formula, symmetry, system, functional, result
In2BNP2, #8, -, GGA-PBEsol, lowest Γ-point phonon frequency excluding acoustic modes (imaginary reported as negative) 67.16 cm⁻¹
InAl2NAs2, #156, -, GGA-PBEsol, lowest Γ-point phonon frequency excluding acoustic modes (imaginary reported as negative) 51.94 cm⁻¹
Sc4B2SbTe, P-6m2, -, vdW-DF2, DOS within ~0.2 eV of E_F 1.030 states/eV per atom
cadmium tin zinc telluride (CdSnZn2Te4), #82, +0.75% strain applied along the [001] axis, r²SCAN, calculated bandgap 0.59 eV